DFT results

When CH3CH2OH on the (111) face of rhodium precovered by N,N′-dimethylacetamidinate at 2.5 per nm² (1.57 nm² cell, Me-amd: N,N'-dimethylacetamidinate) is calculated with optB88-vdW//rev-vdW-DF2 (remark: the same calculation in rev-vdW-DF2 missed its lab check on clean surfaces; the clean surface's cell may differ in width; it binds differently on the clean surface), the change in adsorbate binding energy from the clean surface (positive = weakened, negative = strengthened) is -0.15 eV.

When MoOCl4 adsorbed on CO-precovered Mo(110) with 10.7 CO per nm² (supercell area of 1.12 nm²) is calculated with RPBE//rev-vdW-DF2 (remark: the same calculation in rev-vdW-DF2 missed its lab check on clean surfaces; a pose with a barely broken bond is lower; an adsorbed state may be short-lived; it may split as it lands; it binds differently on the clean surface), the change in adsorbate binding energy from the clean surface (positive = weakened, negative = strengthened) is 4.04 eV.

We ran rev-vdW-DF2 on HI on Ru(0001) in the presence of preadsorbed Cp (1.9 × 10¹⁴ cm⁻²) (supercell area of 1.59 nm²) (remark: this method missed its lab check on clean surfaces; an adsorbed state may be short-lived; the clean surface's cell may differ in width) and found that its change in adsorbate binding energy from the clean surface (positive = weakened, negative = strengthened) is 0.06 eV.

When IrCp(CO)2 adsorbed on Ir(211) precovered with 7.7 O per nm² (supercell area of 1.82 nm²) is calculated with optB88-vdW//rev-vdW-DF2 (remark: the same calculation in rev-vdW-DF2 missed its lab check on clean surfaces; an adsorbed state may be short-lived; an adsorbate's ring lies on the surface, and has nearly left its metal; a pose with a barely broken bond is lower; it may split as it lands), the change in adsorbate binding energy from the clean surface (positive = weakened, negative = strengthened) is 2.67 eV.